SiO2: α-quartz with 1 C and 2 H added, in charge state +2, structure 78e19b by PBEsol → energy referenced to the starting point -3.92 eV
Si: silicon with 1 B and 1 Si added, structure 48b1cc by r2SCAN meta-GGA → energy referenced to the starting point -0.37 eV
HfO2: polar orthorhombic HfO2 with 1 N and 3 H added, and 1 O removed, in charge state −1, structure b39e99 by r2SCAN meta-GGA → energy referenced to the starting point -1.29 eV
GaN: GaN with 1 O and 3 H added, and 1 Ga and 1 N removed, in charge state +1, structure b4812b by PBEsol → energy referenced to the starting point -2.31 eV